Computed values

We ran HSE06 on a substitutional S dopant in germanium (neutral charge state) (remark: rough, as its electronic state depends on the k-points) and found that its S-Ge bond length (4 nearest Ge atoms) is 2.52 Å.
When S on O's site in rutile GeO2 [P42/mnm] (neutral) is calculated with PBEsol, the S-Ge bond length (3 nearest Ge atoms) is 2.15 Å, the S–Ge stretching force constant for the 3 nearest Ge neighbors is 15.2 eV/Å², the dNN(S–O) is 2.64 Å and the S–O stretching force constant for the nearest O atom is 5.1 eV/Å².